r2SCAN+rVV10 gives Pd2Ba3Sb4 (space group No. 12) a density of states at the Fermi level with spin-orbit coupling of 0.40 per eV per atom.